Simulation summary

When Hf₂Mo in P3̄m1, No. 164 is calculated with LDA, the density of states within about 0.2 eV of the Fermi energy is 1.198 states/eV per atom.
When FMgNSr in R3m, No. 160 is calculated with HSE06, the ΔH_f is -1.73 eV per atom.